First-principles data

r²SCAN+rVV10 gives the band of the symmetric N-H stretch of NH2 bonded to N and Ru (one mode per cell) at the reacting site after the step N2H4 → NHNH2* + H* (N2H4 dissociates at a bond to H) on pristine Ru(0001) (1.0 nm² supercell) (remark: such values missed their lab check in r2SCAN+rVV10; the product may have lower forms) a wave number (harmonic) of 3345 cm^-1, a Morse estimate of the anharmonic vibrational wave number of 3173 cm^-1 and a harmonic wavenumber with deuterium substituted for hydrogen of 2413 cm^-1. r²SCAN+rVV10 predicts that the band of the antisymmetric deformation of CH3 bonded to Si (6 modes per cell) at the reacting site after the step Si-H* + SiMe3(NMe2) → Si-SiMe3* + HNMe2 on Si(110) with each topmost Si atom capped by a single H (1.3 nm² supercell) (remark: the product may have lower forms) has an intensity-weighted ⟨ν̃_harm⟩ of 1439 cm^-1 and a harmonic wavenumber with deuterium substituted for hydrogen of 1039 cm^-1. r²SCAN+rVV10 predicts that the band of the rock of NH2 bonded to Si (the 3rd highest in wavenumber of 3 such; one mode per cell) at the reacting site after the step N-H* + Hf(NMe2)4 → N-Hf(NMe2)3* + HNMe2 on β-Si3N4(0001) with NH2 and NH coverages of 6.0 and 6.0 nm⁻² (1.5 nm² supercell) (remark: such values missed their lab check in r2SCAN+rVV10; the product may have lower forms; less sure, as it couples to atoms that were held) has a wave number (harmonic) of 803 cm^-1 and a harmonic wavenumber with deuterium substituted for hydrogen of 608 cm^-1. ωB97X-D3(BJ) gives gaseous FeI2⁺ (sextet, cation of: iron diiodide) (remark: a ground state's spin is unsure) an ω_harm (mode 1 of 3, numbered by increasing wavenumber) of 40 cm^-1, an ω_harm (mode 2 of 3, numbered by increasing wavenumber) of 235 cm^-1 and an ω_harm (mode 3 of 3, numbered by increasing wavenumber) of 401 cm^-1. r2SCAN meta-GGA predicts that the O self-interstitial in c-In2O3 (charge +2, C1 symmetry, local vibrational mode: the highest of 2) (remark: its lab check passed, but had no case like this) has a wave number within the harmonic approximation of 904 cm^-1, a ¹⁸O-labelled mode wavenumber in the harmonic approximation (label replacing the ¹⁶O of the defect) of 875 cm^-1 and an ω_harm (¹⁶O → ¹⁸O at an O 1.44 Å from the defect O) of 891 cm^-1. ωB97X-D3(BJ) gives gaseous SbCl2⁻ (singlet, anion of: antimony dichloride) (remark: a ground state's spin is unsure) an ω_harm (mode 1 of 3, numbered by increasing wavenumber) of 108 cm^-1, an ω_harm (mode 2 of 3, numbered by increasing wavenumber) of 297 cm^-1 and an ω_harm (mode 3 of 3, numbered by increasing wavenumber) of 322 cm^-1. HSE06 at r²SCAN's lattice gives the C-Al pair (C_Si–Al_Si) in α-quartz SiO2 in P3_221, No. 154 (charge -1, C1 symmetry, local vibrational mode: the 3rd highest of 5, in a phonon gap) (remark: its lab check passed, but had no case like this) a wave number within the harmonic approximation of 1010 cm^-1. DFT (PBEsol) gives the band of the scissor of OH2 bonded to Zr (3 modes per cell) on OH-covered monoclinic ZrO2(-111) (2.3 terminal OH nm⁻², 2.3 bridging OH nm⁻², 2.3 H2O nm⁻²) (1.3 nm² supercell) (remark: such values missed their lab check in r2SCAN+rVV10) an intensity-weighted ⟨ν̃_harm⟩ of 1604 cm^-1. DFT (PBEsol) gives the band of the bend of SH bonded to three Zn (mixed with the rock of SH2 bonded to Zn; bend of SH bonded to Zn; 5 modes per cell) on sphalerite-type ZnS(110) with a 2:1 mix of molecular and dissociated (SH + H) H2S, totaling one molecule per surface Zn (1.2 nm² supercell) an intensity-weighted ⟨ν̃_harm⟩ of 583 cm^-1. ωB97X-D3(BJ) predicts that gaseous GeFCl2⁻ (singlet, anion of: dichlorofluorogermyl radical) has an ω_harm (mode 1 of 6, numbered by increasing wavenumber) of 124 cm^-1, an ω_harm (mode 2 of 6, numbered by increasing wavenumber) of 174 cm^-1, an ω_harm (mode 3 of 6, numbered by increasing wavenumber) of 203 cm^-1, an ω_harm (mode 4 of 6, numbered by increasing wavenumber) of 297 cm^-1, an ω_harm (mode 5 of 6, numbered by increasing wavenumber) of 326 cm^-1 and an ω_harm (mode 6 of 6, numbered by increasing wavenumber) of 582 cm^-1. ωB97X-D3(BJ) gives gaseous TeI3⁻ (singlet, anion of: tellurium triiodide) an ω_harm (mode 1 of 6, numbered by increasing wavenumber) of 47 cm^-1, an ω_harm (mode 2 of 6, numbered by increasing wavenumber) of 62 cm^-1, an ω_harm (mode 3 of 6, numbered by increasing wavenumber) of 65 cm^-1, an ω_harm (mode 4 of 6, numbered by increasing wavenumber) of 125 cm^-1, an ω_harm (mode 5 of 6, numbered by increasing wavenumber) of 146 cm^-1 and an ω_harm (mode 6 of 6, numbered by increasing wavenumber) of 226 cm^-1. ωB97X-D3(BJ) gives gaseous MoHF (name: fluorohydridomolybdenum) an ω_harm (mode 1 of 3, numbered by increasing wavenumber) of 478 cm^-1, an ω_harm (mode 2 of 3, numbered by increasing wavenumber) of 649 cm^-1 and an ω_harm (mode 3 of 3, numbered by increasing wavenumber) of 1856 cm^-1. PBEsol at r²SCAN's lattice gives the O-N pair (O_i–N_i) in 4H-SiC (4H polytype, charge +1, Cs symmetry, local vibrational mode: the highest of 5 found about its light atoms) a wave number within the harmonic approximation of 1308 cm^-1. ωB97X-D3(BJ) gives gaseous GeI2⁻ (doublet, anion of: diiodogermylene) an ω_harm (mode 1 of 3, numbered by increasing wavenumber) of 61 cm^-1, an ω_harm (mode 2 of 3, numbered by increasing wavenumber) of 194 cm^-1 and an ω_harm (mode 3 of 3, numbered by increasing wavenumber) of 206 cm^-1. DFT (PBEsol) predicts that the band of the Hf-Cl stretch of Cl bonded to Hf (2 modes per cell) at the reacting site after the step O-H* + HfCl4 → O-HfCl3* + HCl on hydroxylated monoclinic HfO2(001), with 7.6 bridging OH per nm² (1.1 nm² cell) (remark: such values missed their lab check in r2SCAN+rVV10; the product may have lower forms) has an intensity-weighted ⟨ν̃_harm⟩ of 329 cm^-1. r2SCAN meta-GGA gives interstitial H in Ge (at the measured lattice, charge -1, C3v symmetry, local vibrational mode: the highest of 2, mainly a stretch of Ge-H) (remark: the cell may be too small) a wave number within the harmonic approximation of 1428 cm^-1, a harmonic vibrational frequency (64-site supercell, single k-point) of 1475 cm^-1 and a harmonic vibrational frequency of the deuterated defect (H → D) of 1014 cm^-1. ωB97X-D3(BJ) gives gaseous ReI2⁻ (quintet, anion of: rhenium diiodide) an ω_harm (mode 1 of 4, numbered by increasing wavenumber) of 48 cm^-1, an ω_harm (mode 2 of 4, numbered by increasing wavenumber) of 48 cm^-1, an ω_harm (mode 3 of 4, numbered by increasing wavenumber) of 159 cm^-1 and an ω_harm (mode 4 of 4, numbered by increasing wavenumber) of 218 cm^-1. RPBE predicts that the N-Cl pair (N_S–Cl_S) in 2H-WS2 in P6_3/mmc, No. 194 (2H polytype, at the measured lattice, charge 0, C3v symmetry, local vibrational mode: the highest of 3, 2-fold degenerate) has a wave number within the harmonic approximation of 614 cm^-1. rev-vdW-DF2 predicts that the band of the O-H stretch of weakly hydrogen-bonded OH bonded to two Al (mixed with the O-H stretch of hydrogen-bonded OH bonded to two Al; one mode per cell) at the reacting site after the step O-H* + SiMe3Cl → O-SiMe3* + HCl on hydroxylated alpha-Al2O3 (0001) carrying 15.3 × 10¹⁴ bridging OH/cm² (1.4 nm² supercell) (remark: such values missed their lab check in r2SCAN+rVV10; the product may have lower forms) has a wave number (harmonic) of 3712 cm^-1. ωB97X-D3(BJ) gives gaseous PbCl2⁺ (doublet, cation of: lead dichloride) an ω_harm (mode 1 of 3, numbered by increasing wavenumber) of 212 cm^-1, an ω_harm (mode 2 of 3, numbered by increasing wavenumber) of 218 cm^-1 and an ω_harm (mode 3 of 3, numbered by increasing wavenumber) of 341 cm^-1. r2SCAN meta-GGA predicts that the Si-Al pair (Si_Ga–Al_Ga) in ZnGaInO4 in P2/m, No. 10 (Ga and Zn ordered in rows, charge +1, C1 but nearly Cs symmetry, local vibrational mode: the 6th highest of 6) (remark: its lab check passed, but had no case like this; may lie within the host's longitudinal optical band) has a wave number within the harmonic approximation of 715 cm^-1. ωB97X-D3(BJ) gives gaseous ICl2⁻ (singlet, anion of: iodine dichloride) an ω_harm (mode 1 of 4, numbered by increasing wavenumber) of 111 cm^-1, an ω_harm (mode 2 of 4, numbered by increasing wavenumber) of 112 cm^-1, an ω_harm (mode 3 of 4, numbered by increasing wavenumber) of 233 cm^-1 and an ω_harm (mode 4 of 4, numbered by increasing wavenumber) of 272 cm^-1. ωB97X-D3(BJ) gives gaseous SOCl2⁻ (doublet, anion of: thionyl chloride) an ω_harm (mode 1 of 6, numbered by increasing wavenumber) of 118 cm^-1, an ω_harm (mode 2 of 6, numbered by increasing wavenumber) of 138 cm^-1, an ω_harm (mode 3 of 6, numbered by increasing wavenumber) of 179 cm^-1, an ω_harm (mode 4 of 6, numbered by increasing wavenumber) of 235 cm^-1, an ω_harm (mode 5 of 6, numbered by increasing wavenumber) of 358 cm^-1 and an ω_harm (mode 6 of 6, numbered by increasing wavenumber) of 1216 cm^-1. PBEsol at r²SCAN's lattice gives a vacancy of O next to interstitial H in ZrSiO4 in I41/amd (charge -1, C1 symmetry, local vibrational mode: the highest of 2) a wave number within the harmonic approximation of 1393 cm^-1. RPBE at r²SCAN's lattice predicts that the N-Li pair (N_O–Li_Zn) in ZnO (charge -1, C3v symmetry, local vibrational mode: the 2nd highest of 4, 2-fold degenerate, in a phonon gap) (remark: its lab check passed, but had no case like this) has a wave number within the harmonic approximation of 337 cm^-1. ωB97X-D3(BJ) predicts that gaseous WO3⁺ (doublet, cation of: tungsten trioxide) has an ω_harm (mode 1 of 6, numbered by increasing wavenumber) of 205 cm^-1, an ω_harm (mode 2 of 6, numbered by increasing wavenumber) of 246 cm^-1, an ω_harm (mode 3 of 6, numbered by increasing wavenumber) of 368 cm^-1, an ω_harm (mode 4 of 6, numbered by increasing wavenumber) of 706 cm^-1, an ω_harm (mode 5 of 6, numbered by increasing wavenumber) of 1030 cm^-1 and an ω_harm (mode 6 of 6, numbered by increasing wavenumber) of 1115 cm^-1. ωB97X-D3(BJ) gives gaseous MnOF2⁻ (quintet, anion of: difluorooxomanganese) an ω_harm (mode 2 of 6, numbered by increasing wavenumber) of 193 cm^-1, an ω_harm (mode 3 of 6, numbered by increasing wavenumber) of 203 cm^-1, an ω_harm (mode 4 of 6, numbered by increasing wavenumber) of 494 cm^-1, an ω_harm (mode 5 of 6, numbered by increasing wavenumber) of 553 cm^-1 and an ω_harm (mode 6 of 6, numbered by increasing wavenumber) of 761 cm^-1.